Calculated properties

amorphous InGaZnO4 with an OH coverage of 6.9 nm⁻², etch step HF(g) → F (on 1 Ga) + H (on 1 O) (HF splitting its H-F bond, starting over Ga and O), 1.16 nm² surface cell
functional: r2SCAN+rVV10
remark: not checked against measurements; one patch of a glass that a learned potential made; other bonds change too; the surface is metastable, as it has a lower form
energy of the same dissociation (from the separated reactants to its lowest product found, which may be bonded otherwise than in the equation): -1.67 eV

amorphous SiO2 with 4.1 OH per nm², band of the bend of OH bonded to Si (mixed with the motion of the slab's own bonds; Si-O stretch of OH bonded to Si; the 3rd highest in wavenumber of 4 such; one mode per cell) at the reacting site before the step O-H* + SiMe3(NMe2) → O-SiMe2(NMe2)* + CH4, 1.5 nm² cell
functional: PBEsol
remark: not checked against measurements; one small patch, and a learned potential made the glass; less sure, as it couples to atoms that were held
infrared intensity (per cell, field normal to the surface): 55 km/mol